Calculated properties

1. B3 In1 O6 in C2: DD-r²SCANH with spin-orbit coupling calculated electronic band gap 7.6 eV
2. Lu4 O9 Ra3 in R-3m: r2SCAN calculated electronic band gap 3.4 eV
3. As1 La3 O6 in Cmc2_1: HSE06 calculated electronic band gap 4.4 eV
4. Se1 Si1 in Pnma: HSE06 calculated electronic band gap 0.4 eV
5. Ba3 O8 Sb2 in R-3m: G0W0 with spin-orbit coupling calculated electronic band gap 5.5 eV
6. pyrochlore Sc2Si2O7 in Fd-3m: DD-r²SCANH calculated electronic band gap 6.7 eV
7. C1 K1 N1 O1 in Ima2: r2SCAN calculated electronic band gap 5.4 eV
8. Mg1 Se2 Zn1 in I-42d: HSE06 calculated electronic band gap 3.0 eV
9. Si3 V5 in I4/mcm: r2SCAN calculated electronic band gap 0.0 eV; vs expt.: band gap 0 eV (metallic, no gap)
10. InGaO3 II: HSE06 calculated electronic band gap 3.3 eV; vs expt.: InGaO3 (β-Ga2O3 type, C2/m): band gap 3.3 eV (approximate)
11. C4 Ti3 V1 in R-3m: r2SCAN calculated electronic band gap 0.0 eV
12. Ge1 In2 Sr3 in Pnma: r2SCAN calculated electronic band gap 0.0 eV